At the r²SCAN level, rhombohedral Li3Cr3S4I4 (No. 160) shows a r2SCAN saturation magnetization μ_0M_s of 0.31 T.

At the r²SCAN level, elpasolite Rb2KFeF6 shows a r2SCAN saturation magnetization μ_0M_s of 0.33 T.

According to r²SCAN, cubic K2NaFeF6 (No. 225) has a r2SCAN saturation magnetization μ_0M_s of 0.00 T.

At the r²SCAN level, hexagonal KOsO3 (No. 194) shows a r2SCAN saturation magnetization μ_0M_s of 0.00 T.

According to r²SCAN, trigonal Cs2TcI6 (No. 164) has a r2SCAN saturation magnetization μ_0M_s of 0.00 T.

At the r²SCAN level, tetragonal Ta4FeNiB4 (No. 128) shows a r2SCAN saturation magnetization μ_0M_s of 0.00 T.

At the r²SCAN level, γ-lithium iron dioxide shows a r2SCAN saturation magnetization μ_0M_s of 0.00 T.

According to r²SCAN, rhombohedral Mg2AlCr3O8 (No. 166) has a r2SCAN saturation magnetization μ_0M_s of 0.00 T.

At the r²SCAN level, tetragonal Cs2CrCl5 (No. 123) shows a r2SCAN saturation magnetization μ_0M_s of 0.00 T.

According to r²SCAN, polar lithium osmate has a r2SCAN saturation magnetization μ_0M_s of 0.00 T.

At the r²SCAN level, tetragonal CrMoH2Cl4 (No. 83) shows a r2SCAN saturation magnetization μ_0M_s of 0.00 T.